Computed values

## HgC₁₀N₂H₈Br₂ in Cmmm, #65
r2SCAN+rVV10 results
gap slope with pressure: -166 meV/GPa
calculated gap slope with log volume: 2.80 eV
calculated least direct gap slope with log volume: 1.16 eV
hydrostatic bulk modulus: 16.8 GPa

## AsRhSb in P2₁/c, #14
r2SCAN results
gap slope with pressure: 9.5 meV/GPa
calculated gap slope with log volume: -1.23 eV
calculated least direct gap slope with log volume: -2.60 eV
hydrostatic bulk modulus: 130 GPa